## AuCdSn8 [C222], (010) surface, 5.9 Å film
DFT-LDA results
remark: doubtful
density of states within about 0.2 eV of the Fermi level: 0.674 states/eV per atom

## N2 Ta1 W1(11-20) surface [P-6m2, No. 187], 7.2 Å slab
DFT (PBEsol) results
density of states within about 0.2 eV of the Fermi level: 0.441 states/eV per atom

## As2 Ba1 Co2(101) surface [I4/mmm, No. 139], 3.7 Å slab
DFT (PBEsol) results
density of states within about 0.2 eV of the Fermi level: 0.992 states/eV per atom
spin polarisation near the Fermi level: -59.09 %
largest spin moment on one atom: 0.797 μB

## ThPb, (11-20) film, about 9 Å thick, with Sn for the outermost Pb
DFT (r2SCAN) results
density of states within about 0.2 eV of the Fermi level: 0.711 states/eV per atom

## Cd1 Li3(110) surface [Fm-3m, No. 225], 7.0 Å slab
DFT (PBE) results
density of states within about 0.2 eV of the Fermi level: 0.580 states/eV per atom

## Sb2 Zn1(001) surface [Pa-3, No. 205], 16.4 Å slab
r²SCAN+D4 results
density of states within about 0.2 eV of the Fermi level: 0.414 states/eV per atom

## AlSb, (100) film, about 14 Å thick, with As for the outermost Sb
DFT (PBE) results
remark: doubtful
density of states within about 0.2 eV of the Fermi level: 0.418 states/eV per atom

## Hf1 N4 Nb1 Ti2(010) surface [C2/m, No. 12], 6.1 Å slab
r²SCAN+SOC results
density of states within about 0.2 eV of the Fermi level: 0.498 states/eV per atom

## CuAu-type NaBi(101) surface, 8.5 Å slab
DFT (PBE) results
density of states within about 0.2 eV of the Fermi level: 0.391 states/eV per atom

## HfTaS2Te2 [P2/m], sheet, 2 layers
rVV10 results
density of states within about 0.2 eV of the Fermi level: 0.530 states/eV per atom

## Ge2 P2 Te1 [P-3m1, No. 164], free-standing 2D crystal, 2-layer-thick film
optB88-vdW results
density of states within about 0.2 eV of the Fermi level: 0.410 states/eV per atom

## ScB12 [Fm-3m], (001) surface, 3.7 Å film
optB88-vdW results
density of states within about 0.2 eV of the Fermi level: 0.419 states/eV per atom